With r²SCAN+U shifted to the HSE06 gap, we obtain for MnCrSb2O8 (Cmmm) a n_a(589 nm) of 2.09, a refractive index n along [010] at λ = 589 nm of 1.99 and a refractive index for 589 nm light polarised parallel to the c-axis of 2.20. With r²SCAN shifted to the HSE06 gap, we obtain for Ra₃RhO₆ (C2/m) a refractive index n along [010] at λ = 589 nm of 3.36, a refractive index at 24° from [001] at a wavelength of 589 nm of 3.44 and a refractive index n at 57° from [100] (λ = 589 nm) of 4.00. Calculations on Zn₂CoWO₆ (R3) with r²SCAN+U shifted to the HSE06 gap yield a n(E ⊥ c) at 589 nm of 2.36 and a refractive index for 589 nm light polarised parallel to the c-axis of 2.31. Calculations on CsLiSrCl₄ (P2₁/m) with r²SCAN+rVV10 shifted to the HSE06 gap yield a refractive index n along [010] at λ = 589 nm of 1.66, a refractive index n for 589 nm light polarised nearly normal to the b–c plane of 1.67 and a refractive index at 5° from [001] at a wavelength of 589 nm of 1.68. With r²SCAN+rVV10 shifted to the HSE06 gap, we obtain for K2Dy2NpSe6 (C2/m) a refractive index at 589 nm normal to the ab plane of 2.21, a n_a(589 nm) of 2.49 and a refractive index n along [010] at λ = 589 nm of 2.49. Calculations on Cs₃AlP₂ (P2₁/c) with r²SCAN+rVV10 shifted to the HSE06 gap yield a refractive index n at 8° from [100] (λ = 589 nm) of 2.40, a refractive index n along [010] at λ = 589 nm of 2.73 and a RI at 589 nm (close to the ab-plane normal) of 2.84. Calculations on thulium formate (R3m) with r²SCAN shifted to the HSE06 gap yield a n(E ⊥ c) at 589 nm of 1.74 and a refractive index for 589 nm light polarised parallel to the c-axis of 1.71. Calculations on RbBiCl₁₄ (P1) with r²SCAN+rVV10 shifted to the HSE06 gap yield a n(589 nm) at 51° from the b axis of 1.78, a refractive index at 28° from [001] at a wavelength of 589 nm of 2.06 and a refractive index n at 16° from [100] (λ = 589 nm) of 2.17. With r²SCAN+U shifted to the HSE06 gap, we obtain for Na4Ni3MnO8 (C2/m) a refractive index at 589 nm normal to the ab plane of 2.26, a n_a(589 nm) of 2.74 and a refractive index n along [010] at λ = 589 nm of 2.93. With r²SCAN+U shifted to the HSE06 gap, we obtain for BaTi₆O₁₂ (P1̄) a n(589 nm) at 56° from the b axis of 1.50, a refractive index at 51° from [001] at a wavelength of 589 nm of 2.20 and a refractive index n at 49° from [100] (λ = 589 nm) of 2.26. With r²SCAN+rVV10 shifted to the HSE06 gap, we obtain for K6PuBr8 (R-3) a n(E ⊥ c) at 589 nm of 1.87 and a refractive index for 589 nm light polarised parallel to the c-axis of 1.90. Calculations on HgCdS₂ (P4̄m2) with r²SCAN+rVV10 shifted to the HSE06 gap yield a n(E ⊥ c) at 589 nm of 2.69 and a refractive index for 589 nm light polarised parallel to the c-axis of 2.68. With r²SCAN shifted to the HSE06 gap, we obtain for PbCeWO₆ (P3̄1c) a n(E ⊥ c) at 589 nm of 2.42 and a refractive index for 589 nm light polarised parallel to the c-axis of 2.23. With r²SCAN shifted to the HSE06 gap, we obtain for Sc₃C₂Br (P6₃/mmc) a n(E ⊥ c) at 589 nm of 3.16 and a refractive index for 589 nm light polarised parallel to the c-axis of 3.81. With r²SCAN+rVV10 shifted to the HSE06 gap, we obtain for Y₃NTe₃ (P2₁/c) a refractive index n along [010] at λ = 589 nm of 3.13, a refractive index at 3° from [001] at a wavelength of 589 nm of 3.35 and a refractive index n for 589 nm light polarised nearly normal to the b–c plane of 3.56. Calculations on gadolinium iodate (P2₁/c) with r²SCAN shifted to the HSE06 gap yield a refractive index n along [010] at λ = 589 nm of 1.97, a refractive index at 39° from [001] at a wavelength of 589 nm of 2.02 and a refractive index n at 49° from [100] (λ = 589 nm) of 2.07.